Computed values

With PBE0-D3(BJ)//ωB97X-D3(BJ) (ωB97X-V for some structures), we obtain for the gas-phase abstraction by an O atom from Ru(C4H6)(PhEt) giving Ru(cyclo[C(CH2CH2)CHCHCHCHCH])(CH2CHCHCH2) and OH (PhEt: ethylbenzene) (remark: the same calculation in ωB97M-V missed its lab check on activation energies; the saddle lies below the separated products) a 298 K activation enthalpy for the triplet channel measured from the separated-reactant asymptote of -115.5 kJ mol⁻¹.
Calculations on the gas-phase abstraction Co(Me-amd)2 + CH3 → Co(CH3NC(CH2)NCH3)(Me-amd) + CH4 (Me-amd: N,N'-dimethylacetamidinate) with r2SCAN-D4//ωB97X-D3(BJ) (remark: the same calculation in ωB97M-V missed its lab check on activation energies) yield an activation enthalpy at 298 K (from separated reactants, quintet path) of 27.7 kJ/mol.
With r2SCAN-D4//ωB97X-D3(BJ), we obtain for the gas-phase reaction SiHCl2OCH3 + CH3OH → SiCl2(OCH3)2 + H2 (remark: the same calculation in ωB97M-V missed its lab check on activation energies) a ΔH‡(298 K) relative to separated reactants on the singlet surface of 99.8 kJ mol⁻¹.
With ωB97M-V//ωB97X-D3(BJ), we obtain for the gas-phase protolysis Ti(CH3CH(CH3)O)4 + N2H4 → Ti(CH3CH(CH3)O)3(NH2NH) + CH3CH(CH3)OH (remark: this method missed its lab check on activation energies; the saddle lies below the separated products) a ΔH‡(298 K) relative to separated reactants on the singlet surface of 29.9 kJ mol⁻¹.
Calculations on the gas-phase protolysis Co(EtCp)2 + N2H4 → Co(NH2NH)(EtCp) + EtCpH (EtCpH: 1-ethylcyclopentadiene) with PW6B95-D3(BJ)//ωB97X-D3(BJ) (remark: the same calculation in ωB97M-V missed its lab check on activation energies) yield an enthalpy of the doublet transition state relative to the separated reactants at 298 K of 126.7 kJ mol⁻¹.
Calculations on the gas-phase reaction Ta(CH3O)5 + HI → Ta(CH3O)4I + CH3OH with r2SCAN-D4//ωB97X-D3(BJ) (remark: the same calculation in ωB97M-V missed its lab check on activation energies; the saddle lies below the separated products; a lower saddle may exist) yield a ΔH‡(298 K) relative to separated reactants on the singlet surface of -26.7 kJ mol⁻¹.
Calculations on the bimolecular oxidative-addition reaction between Pt(CH2CHCH2)2(g) and HBr(g) producing PtH(CH2CHCH2)2Br(g) with r2SCAN-D4//ωB97X-D3(BJ) (remark: the same calculation in ωB97M-V missed its lab check on activation energies) yield a ΔH‡(298 K) relative to separated reactants on the singlet surface of 31.5 kJ mol⁻¹.
Calculations on the gas-phase reaction MoCl5 + HBr → MoBrCl4 + HCl with r2SCAN-D4//ωB97X-D3(BJ) (remark: the same calculation in ωB97M-V missed its lab check on activation energies) yield an enthalpy of the doublet transition state relative to the separated reactants at 298 K of 2.6 kJ mol⁻¹.
Calculations on the gas-phase oxidative addition IrCp + H2O → IrHCp(OH) with r2SCAN-D4//ωB97X-D3(BJ) (remark: the same calculation in ωB97M-V missed its lab check on activation energies; strong spin-orbit coupling is left out) yield a ΔH‡(298 K) relative to separated reactants on the singlet surface of -76.0 kJ mol⁻¹.
Calculations on the gas-phase ligand exchange AlH2Cl + SiH4 → AlH3 + SiH3Cl with ωB97M-V//ωB97X-D3(BJ) (remark: not checked against measurements) yield a ΔH‡(298 K) relative to separated reactants on the singlet surface of 77.7 kJ mol⁻¹.
With PW6B95-D3(BJ)//ωB97X-D3(BJ), we obtain for Ir(hfac)(CO)2 + HI → IrH(hfac)I(CO)2 (gas phase, oxidative addition) (hfac: hexafluoroacetylacetonate) (remark: the same calculation in ωB97M-V missed its lab check on activation energies) a ΔH‡(298 K) relative to separated reactants on the singlet surface of 28.7 kJ mol⁻¹.
With CCSD(T)//ωB97X-D3(BJ), we obtain for the gas-phase reaction Ta(CH3)3Cl2 + HCOOH → Ta(HCOO)(CH3)2Cl2 + CH4 (remark: the same calculation in ωB97M-V missed its lab check on activation energies; its basis overbinds saddles with such heavy atoms, so the barrier is probably too low) a ΔH‡(298 K) relative to separated reactants on the singlet surface of -0.7 kJ mol⁻¹.
Calculations on the gas-phase protolysis Hf(OH)Cl3 + H2O → Hf(OH)2Cl2 + HCl with CCSD(T)//ωB97X-D3(BJ) (remark: the same calculation in ωB97M-V missed its lab check on activation energies; the saddle lies below the separated products; its basis overbinds saddles with such heavy atoms, so the barrier is probably too low) yield a ΔH‡(298 K) relative to separated reactants on the singlet surface of 16.1 kJ mol⁻¹.
Calculations on HfH2Cl2 + SiH4 → HfH3Cl + SiH3Cl (gas-phase ligand exchange) with PW6B95-D3(BJ)//ωB97X-D3(BJ) (remark: not checked against measurements; the saddle lies below the separated products) yield a ΔH‡(298 K) relative to separated reactants on the singlet surface of 94.4 kJ mol⁻¹.
With PW6B95-D3(BJ)//ωB97X-D3(BJ), we obtain for SiF4 + SiH2Cl2 → SiHF3 + SiHCl2F (gas-phase ligand exchange) (remark: not checked against measurements) a ΔH‡(298 K) relative to separated reactants on the singlet surface of 161.0 kJ mol⁻¹.
With ωB97M-V//ωB97X-D3(BJ), we obtain for the ligand exchange Pt(acac)2 + SiH2I2 → Pt(acac)I + SiH2IOC(CH3)(CHC(CH3)(O)) in the gas phase (acac: acetylacetonate) (remark: not checked against measurements; a lower saddle may exist) a ΔH‡(298 K) relative to separated reactants on the singlet surface of 106.5 kJ mol⁻¹.
With ωB97M-V//ωB97X-D3(BJ), we obtain for the gas-phase abstraction Cu(hfac)(vtms) + OH → Cu(Si(CH2)(CH3)2(CHCH2))(hfac) + H2O (hfac: hexafluoroacetylacetonate, vtms: vinyltrimethylsilane, SiC5H12) (remark: this method missed its lab check on activation energies) an enthalpy of the doublet transition state relative to the separated reactants at 298 K of -32.5 kJ mol⁻¹.
With r2SCAN-D4//ωB97X-D3(BJ), we obtain for the reaction PtCl2(CO)2(g) + Si2Cl6(g) → Pt(SiCl3)Cl(CO)2(g) + SiCl4(g) (remark: not checked against measurements) a ΔH‡(298 K) relative to separated reactants on the singlet surface of 189.9 kJ mol⁻¹.
Calculations on the gas-phase reaction Ta(CH3)3(OH)Cl + H2O → Ta(CH3)3(OH)2 + HCl with CCSD(T)//ωB97X-D3(BJ) (remark: the same calculation in ωB97M-V missed its lab check on activation energies; its basis overbinds saddles with such heavy atoms, so the barrier is probably too low) yield a ΔH‡(298 K) relative to separated reactants on the singlet surface of 32.8 kJ mol⁻¹.
Calculations on the gas-phase protolysis Rh(MeCp)(chd) + HCOOH → Rh(HCOO)(chd) + MeCpH (MeCpH: 1-methylcyclopentadiene, chd: 1,3-cyclohexadiene) with r2SCAN-D4//ωB97X-D3(BJ) (remark: the same calculation in ωB97M-V missed its lab check on activation energies; the saddle lies below the separated products) yield a ΔH‡(298 K) relative to separated reactants on the singlet surface of 80.0 kJ mol⁻¹.
With PBE0-D3(BJ)//ωB97X-D3(BJ), we obtain for the reaction Ti(CH3)Cl3(g) + Si2Cl6(g) → Ti(SiCl3)(CH3)Cl2(g) + SiCl4(g) (remark: not checked against measurements) a ΔH‡(298 K) relative to separated reactants on the singlet surface of 200.1 kJ mol⁻¹.
With CCSD(T)//ωB97X-D3(BJ), we obtain for the gas-phase oxidative addition CuI + CH3CH2I → Cu(C2H5)I2 (remark: the same calculation in ωB97M-V missed its lab check on activation energies; a large T1 diagnostic; backside and radical paths weren't searched; its basis overbinds saddles with such heavy atoms, so the barrier is probably too low) a 298 K activation enthalpy for the triplet channel measured from the separated-reactant asymptote of 210.3 kJ mol⁻¹.
With r2SCAN-D4//ωB97X-D3(BJ) (ωB97X-V for some structures), we obtain for the protonolysis reaction ReCl5 + (CH3)3CNH2 → Re((CH3)3CNH)Cl4 + HCl in the gas phase (remark: the same calculation in ωB97M-V missed its lab check on activation energies; strong spin-orbit coupling is left out) a 298 K activation enthalpy for the triplet channel measured from the separated-reactant asymptote of -11.4 kJ mol⁻¹.
With r2SCAN-D4//ωB97X-D3(BJ), we obtain for the gas-phase protonolysis of the hfac ligand of Rh(hfac)(CO)2 by HI, forming RhI(CO)2 and Hhfac (Hhfac: hexafluoroacetylacetone (enol), hfac: hexafluoroacetylacetonate) (remark: the same calculation in ωB97M-V missed its lab check on activation energies) a ΔH‡(298 K) relative to separated reactants on the singlet surface of 63.0 kJ mol⁻¹.